Simulation summary

According to DFT (LDA), a bilayer of GaSe-type Ga2SeTe (Te-Ga-Ga-Se from the bottom) on ZrSe2 in AbC BccB stacking (sites lettered from the bottom, anions in capitals, strained to a common lattice) (remark: not checked against measurements; rough, as the gap is nearly or fully closed) has an energy relative to AbC AbbA stacking of 25.35 meV per unit cell, a distance from the top atomic plane of the lower layer to the bottom atomic plane of the upper layer of 3.157 Å, an electrostatic potential jump from the vacuum below to the vacuum above of 73.5 mV, an interlayer shear mode of rigid layers of 11.7 cm^-1 and a rigid-layer compressional mode frequency of 29.6 cm^-1.
At the RPBE level, Zr diffusion along the coincidence interface of Mo(001) with TiN(001) (matched at 8:9 surface cells, rotated by 45°, TiN strained by -0.7% and -0.7%) (remark: the same calculation in r2SCAN missed its lab check; an idealized interface) shows a ΔE for moving the solute from its most stable bulk Mo site to the segregation site (negative = downhill) of -1.41 eV.
According to r2SCAN on r2SCAN+rVV10 geometries, a C atom (bonded to 2 H, C and Ga; one of 2 alike) of intact adsorbed GaEt3 on clean (001) face of HfO₂ in the monoclinic phase (coverage 0.95 per nm²) (remark: the surface is metastable, as it has a lower form) has a Q_Bader of C (ground state) of -0.33 e, a final-state Bader charge of C, including the core-hole charge of -1.14 e, an increase in the adsorbate's Bader electron population with the core hole (an overestimate of the charge transfer) of 0.13 and a spread of initial-state C 1s binding-energy shifts over like sites (maximum minus minimum) of 0.10 eV.
According to r2SCAN+rVV10//rev-vdW-DF2, Al(CH₃)₂Cl* → Al(CH₃)Cl* + CH₃* on the Al/Sc-terminated Al₃Sc(111) surface with 16.4 preadsorbed Al atoms/nm² (1.16 nm² cell) (remark: the same calculation in rev-vdW-DF2 missed its lab check on clean surfaces' barriers; the surface itself rearranges; an adsorbed state may be short-lived; the saddle has no imaginary mode on a rigid slab) has an activation energy (Ea) relative to the adsorbed reactant state of 0.30 eV.
At the HSE06-D3(BJ)//r2SCAN+rVV10 level, the etch step (*Si)2(*SiF)SiF + H2O(g) → (*Si)2SiF(OH) + *SiHF (H2O breaking the Si-Si dimer bond) on F-Si(100) surface (2×1, 1 F on each dimer atom) (1.18 nm² cell) (remark: not checked against measurements) shows an energy of adsorption before reaction (negative = favourable) of -0.52 eV.
At the PBEsol on rescaled r2SCAN geometries level, a freestanding (112̄0) thin film (t = 1.05 nm) of Pd₂Al₃ [P3̄m1] (5 atomic layers) (remark: not checked against measurements) shows an energy per atom relative to the bulk crystal at 0 K of 0.287 eV/atom and an excess energy normalized by the nominal surface area at 0 K of 1.53 J m⁻².
At the DFT (LDA) level, polar orthorhombic (Pca21) HfO2 with Al on 12.5% of the cation sites and compensating vacancies on 3.12% of the O sites ((001) film at 0% biaxial strain, one quasi-random Hf28Al4O62 cell, lowest unconstrained path found for polarization reversal in 32 formula units) (remark: not checked against measurements; a more distorted form of the stress-free polar phase is lower) shows a barrier height for polarization switching of 6.3 meV per formula unit.
At the RPBE//rev-vdW-DF2 level, *MoO₂I₂ → *MoO₂I + *I on Mo(321) predosed with boron to 16.2 atoms nm⁻² (1.11 nm² cell) (remark: it may split as it lands; the search may have missed a lower arrangement of the layer; no saddle was found on the path; the top lies below the separated reactants or products) shows a peak energy of the proposed reaction pathway with respect to the adsorbed reactant of -0.31 eV.